{"formula": "As1 Cr1 O4", "sg": "#62", "xc": "PBE+U", "lattice parameter along the a axis [angstrom]": 9.132, "cell length b [angstrom]": 6.432, "c-axis length [angstrom]": 4.867}